Calculated properties

gaseous B(iPr)3; PBE0-D3(BJ); dipole moment 0.00 D; HOMO energy -7.51 eV; calculated HOMO-LUMO gap 7.05 eV; zero-point energy 749.3 kJ/mol; standard entropy at 298 K 473 J/(mol K); harmonic wavenumber of the strongest infrared band 3029 cm-1